Computed values

[r²SCAN] hexagonal Al3As4Ga (P63mc): cell volume per atom = 22.9 A^3/atom
[r²SCAN] monoclinic BaGeNb2O12Th2 (C2/c): cell volume per atom = 13.8 A^3/atom
[r²SCAN] trigonal Be7O8Zn (P3m1): cell volume per atom = 7.4 A^3/atom
[r²SCAN] tetragonal Ag2GeMgTe4 (I-4): cell volume per atom = 31.9 A^3/atom
[r²SCAN] monoclinic O8Sc4Ti (Cm): cell volume per atom = 12.8 A^3/atom
[r²SCAN] hexagonal AcPtSb (P63/mmc): cell volume per atom = 27.4 A^3/atom
[r²SCAN] L10 GaMn: cell volume per atom = 14.1 A^3/atom
[r²SCAN] rhombohedral lead scandium antimonate (R3): cell volume per atom = 13.5 A^3/atom